First-principles data

| Crystal | Symmetry | Functional | Bulk modulus [GPa] |
|---|---|---|---|
| LaGa$_{2}$Si$_{2}$ | No. 164 | DFT (r2SCAN) | 74 |
| La$_{4}$SnPTe$_{2}$ | No. 10 | DFT-PBEsol | 61 |
| Rh$_{7}$Li | No. 225 | DFT (r2SCAN) | 242 |
| MnNi$_{2}$Sb | No. 123 | PET-OMat-S (machine-learned potential) | 89 |
| MgIn2Se4 | I-4 | optPBE-vdW | 28 |
| C12H14N2O2Se4 | P21/c | rVV10 | 13 |
| Sr2BiI | R-3m | DFT-PBEsol | 23 |
| ordered Sc$_{0.4}$In$_{0.4}$Ga$_{0.2}$N | No. 166 | DFT (r2SCAN) | 205 |